crystal; space group; system; functional; E_surf with the bulk solid and H₂ molecules as reference states [J m-2]
ordered Si₀.₅Ge₀.₅; R3̄m, No. 166; (0001)-oriented surface, slab thickness 6.5 Å, H-passivated; SevenNet-l3i5 (machine-learned potential); 0.246
hexagonal-diamond Ge; P63/mmc; (10-10) surface, 3.5 Å film, hydrogen-capped; PET-OMat-S+D3(BJ) (machine-learned potential); 0.349